crystal; symmetry; functional; E_f [eV atom⁻¹]
MgTiNi₂Sb₂; I4̄2d; PET-OMat-S (machine-learned potential); -0.53
MnPtSe₄; P2/m; SCAN+rVV10; -0.55